Calculated properties

Au₂GaSb [R3̄m] / PET-OMAD-S (machine-learned potential) (remark: doubtful: it relaxed to a cell whose proportions differ from the given one's by over 8%) / C44 37.25 GPa / ν_VRH 0.398 / aggregate compressional wave velocity VP 3.289 km/s / transverse wave speed cT in a polycrystalline solid 1.353 km/s / Debye characteristic temperature from elastic data 167.9 K
BeZnTe₂ [P3m1] / PET-OMAD-S+D3(BJ) (machine-learned potential) / C44 27.34 GPa / ν_VRH 0.271 / aggregate compressional wave velocity VP 4.181 km/s / transverse wave speed cT in a polycrystalline solid 2.343 km/s / Debye characteristic temperature from elastic data 268.8 K